Computed values

Within PBE+U, Gd₂Zn₂P₃ (space group C2/m) is found to have a net magnetization of 2.1 μ_B/atom.

HfSi₂O₆ (space group C222) (-2.4% (100) biaxial strain, out-of-plane dimension fixed) was studied in WC, where its electron band mass equals 0.56 m₀.